Computed values

With LAK on r²SCAN geometries, we obtain for an O atom (bonded to 2 In and 1 Zn at 1.93 to 2.12 Å) in a-InGaZnO4 at a low density of 4.75 g/cm³ (defect-free, quenched sample 4) (remark: such values missed their lab check; a learned potential made the glass) an oxygen-17 quadrupolar coupling C_Q of 4.53 MHz. Calculations on an O atom (bonded to 1 In and 2 Ga at 1.81 to 2.13 Å) in amorphous oxide with a metal composition of In:Ga:Zn = 1:1:2 (defect-free, quenched sample 2) with HSE06 on r²SCAN geometries (remark: such values missed their lab check; a learned potential made the glass) yield an oxygen-17 quadrupolar coupling C_Q of 6.34 MHz. Calculations on an O atom (bonded to 1 Ga and 3 Zn; 3.37 Å from the defect) at interstitial H (charge +1; as a hydroxyl; nearest metals Zn at 2.5 Å, Zn at 2.5 Å, In at 2.7 Å, Zn at 2.7 Å and In at 3.0 Å) in amorphous oxide with a metal composition of In:Ga:Zn = 2:1:3 with LAK on r²SCAN geometries (remark: such values missed their lab check; a learned potential made the glass; the sign means little, as η is near 1) yield an oxygen-17 quadrupolar coupling C_Q of -2.03 MHz. Calculations on an O atom (of a hydroxyl; neighbours In at 2.17 Å (which has 6 O), In at 2.21 Å (6 O), In at 2.63 Å (5 O); H at 0.972 Å; 0.97 Å from the defect) at an O vacancy holding two H (charge +2; as one H on metal and a hydroxyl; the missing O was bonded to 2 In, 1 Ga and 1 Zn; nearest metals Zn at 2.0 Å, Ga at 2.1 Å, In at 2.5 Å, In at 2.9 Å and Ga at 3.2 Å) in amorphous oxide with a metal composition of In:Ga:Zn = 1:2:1 with DFT-r2SCAN (remark: such values missed their lab check; a learned potential made the glass) yield an oxygen-17 quadrupolar coupling C_Q of -6.18 MHz and a η (EFG) of 0.22. With DFT-r2SCAN, we obtain for an O atom (bonded to 1 In and 3 Zn; 3.77 Å from the defect) at an O vacancy holding one H (charge -1; as H on metal; the missing O was bonded to 1 In and 3 Zn; nearest metals Zn at 1.5 Å, Zn at 1.8 Å, In at 2.0 Å, Zn at 2.5 Å and Zn at 3.1 Å) in amorphous indium zinc oxide with an atomic In:Zn ratio of 1:3 (remark: such values missed their lab check; a learned potential made the glass; it may ionize in a larger cell; metals trap two of the electrons, and in HSE06 such forms are almost never as stable as charge +1) an oxygen-17 quadrupolar coupling C_Q of 5.38 MHz and a η (EFG) of 0.78. Calculations on an O atom (bonded to 4 In at 2.10 to 2.58 Å) in amorphous In-Ga-Zn oxide (In:Ga:Zn = 10:1:1) (defect-free, quenched sample 2) with DFT-r2SCAN (remark: such values missed their lab check; a learned potential made the glass) yield an oxygen-17 quadrupolar coupling C_Q of -2.99 MHz and a η (EFG) of 0.82. Calculations on an O atom (bonded to 1 Ga and 3 Zn at 1.81 to 2.07 Å) in amorphous In-Ga-Zn oxide (In:Ga:Zn = 2:1:2) (defect-free, quenched sample 1) with LAK on r²SCAN geometries (remark: such values missed their lab check; a learned potential made the glass) yield an oxygen-17 quadrupolar coupling C_Q of 2.60 MHz. With LAK on r²SCAN geometries, we obtain for an O atom (bonded to 4 Ga; to 3 Ga without the defect; 3.32 Å from the defect) at an O vacancy (charge +2; the missing O was bonded to 3 Ga; nearest metals Ga at 2.2 Å, Ga at 2.3 Å, Ga at 2.7 Å, Ga at 3.3 Å and Ga at 3.8 Å) in amorphous-phase Ga2O3 (remark: such values missed their lab check; a learned potential made the glass) an oxygen-17 quadrupolar coupling C_Q of 1.76 MHz. With r²SCAN with semicore states, we obtain for an O atom (bonded to 4 In at 2.07 to 2.54 Å) in amorphous oxide with a metal composition of In:Ga:Zn = 3:1:2 (defect-free, quenched sample 2) (remark: such values missed their lab check; a learned potential made the glass) an oxygen-17 quadrupolar coupling C_Q of 3.17 MHz. Calculations on an O atom (bonded to 1 In, 1 Ga and 1 Zn at 1.81 to 2.05 Å) in amorphous In-Ga-Zn oxide (In:Ga:Zn = 3:1:1) (defect-free, quenched sample 2) with HSE06 on r²SCAN geometries (remark: such values missed their lab check; a learned potential made the glass) yield an oxygen-17 quadrupolar coupling C_Q of 4.20 MHz. With DFT-r2SCAN, we obtain for an O atom (bonded to 4 Zn; 3.23 Å from the defect) at interstitial H (charge -1; as H on metal; nearest metals Zn at 1.7 Å, In at 2.0 Å, Zn at 2.4 Å, Zn at 3.1 Å and Ga at 3.3 Å) in amorphous oxide with a metal composition of In:Ga:Zn = 1:1:4 (remark: such values missed their lab check; a learned potential made the glass; usually not the lowest form at this charge) an oxygen-17 quadrupolar coupling C_Q of 1.99 MHz and a η (EFG) of 0.62. Calculations on an O atom (bonded to 4 In; 3.21 Å from the defect) at interstitial H (charge -1; as H on metal; nearest metals In at 1.8 Å, In at 1.9 Å, In at 3.2 Å, In at 3.3 Å and In at 3.4 Å) in amorphous-phase In2O3 with DFT-r2SCAN (remark: such values missed their lab check; a learned potential made the glass; usually not the lowest form at this charge; includes a lasting rearrangement of the glass) yield an oxygen-17 quadrupolar coupling C_Q of -3.38 MHz and a η (EFG) of 0.40. Calculations on an O atom (bonded to 3 In and 1 Ga; 2.90 Å from the defect) at interstitial H (charge +1; as a hydroxyl; nearest metals Zn at 2.3 Å, In at 2.6 Å, In at 2.7 Å, In at 2.9 Å and In at 2.9 Å) in amorphous oxide with a metal composition of In:Ga:Zn = 2:1:1 with LAK on r²SCAN geometries (remark: such values missed their lab check; a learned potential made the glass) yield an oxygen-17 quadrupolar coupling C_Q of -1.89 MHz. Calculations on an O atom (bonded to 3 In and 1 Ga; to 2 In and 1 Ga without the defect; 3.08 Å from the defect) at an O vacancy holding one H (charge +1; as H on metal; the missing O was bonded to 2 In and 1 Ga; nearest metals In at 2.0 Å, In at 2.2 Å, Ga at 2.9 Å, In at 3.3 Å and In at 3.9 Å) in amorphous oxide with a metal composition of In:Ga:Zn = 4:1:1 with LAK on r²SCAN geometries (remark: such values missed their lab check; a learned potential made the glass; includes a lasting rearrangement of the glass) yield an oxygen-17 quadrupolar coupling C_Q of -3.27 MHz. With DFT-r2SCAN, we obtain for an O atom (bonded to 1 Ga and 2 Zn at 1.83 to 1.92 Å) in amorphous oxide with a metal composition of In:Ga:Zn = 1:3:6 (defect-free, quenched sample 1) (remark: such values missed their lab check; a learned potential made the glass) an oxygen-17 quadrupolar coupling C_Q of 4.42 MHz and a η (EFG) of 0.32. With LAK on r²SCAN geometries, we obtain for an O atom (bonded to 3 In; 3.40 Å from the defect) at interstitial H (charge -1; as H on metal; nearest metals In at 1.9 Å, In at 2.0 Å, In at 2.7 Å, In at 2.9 Å and In at 3.4 Å) in amorphous indium zinc oxide with an atomic In:Zn ratio of 5:1 (remark: such values missed their lab check; a learned potential made the glass; usually not the lowest form at this charge; includes a lasting rearrangement of the glass) an oxygen-17 quadrupolar coupling C_Q of 5.10 MHz. Calculations on an O atom (of a hydroxyl; neighbours In at 2.19 Å (which has 6 O), In at 2.21 Å (6 O), In at 2.44 Å (6 O); H at 0.966 Å; 0.97 Å from the defect) at interstitial H (charge +1; as a hydroxyl; nearest metals Zn at 2.3 Å, In at 2.6 Å, In at 2.7 Å, In at 2.7 Å and Zn at 3.0 Å) in amorphous oxide with a metal composition of In:Ga:Zn = 5:1:3 with DFT-r2SCAN (remark: such values missed their lab check; a learned potential made the glass) yield an oxygen-17 quadrupolar coupling C_Q of -7.13 MHz and a η (EFG) of 0.56. With HSE06 on r²SCAN geometries, we obtain for an O atom (of a hydroxyl; neighbours Zn at 1.94 Å (which has 4 O), In at 2.33 Å (4 O), In at 2.47 Å (7 O); H at 0.976 Å; 0.98 Å from the defect) at interstitial H (charge -1; as a hydroxyl; nearest metals Zn at 2.4 Å, Zn at 2.5 Å, In at 2.6 Å, In at 2.6 Å and In at 2.8 Å) in amorphous In-Zn oxide (In:Zn = 1:2) (remark: such values missed their lab check; a learned potential made the glass; it may ionize in a larger cell; metals trap two of the electrons, and in HSE06 such forms are almost never as stable as charge +1; includes a lasting rearrangement of the glass) an oxygen-17 quadrupolar coupling C_Q of -5.66 MHz and a η (EFG) of 0.32. With HSE06 on r²SCAN geometries, we obtain for an O atom (bonded to 2 Ga and 1 Zn at 1.82 to 1.98 Å) in amorphous oxide with a metal composition of In:Ga:Zn = 2:2:1 (defect-free, quenched sample 4) (remark: such values missed their lab check; a learned potential made the glass) an oxygen-17 quadrupolar coupling C_Q of 5.35 MHz. With LAK on r²SCAN geometries, we obtain for an O atom (bonded to 1 In and 2 Zn; 2.26 Å from the defect) at an O vacancy holding two H (charge +2; as one H on metal and a hydroxyl; the missing O was bonded to 4 In; nearest metals In at 1.9 Å, In at 2.2 Å, In at 2.3 Å, In at 2.3 Å and Zn at 3.5 Å) in amorphous In-Zn oxide (In:Zn = 1:1) (remark: such values missed their lab check; a learned potential made the glass) an oxygen-17 quadrupolar coupling C_Q of 3.52 MHz.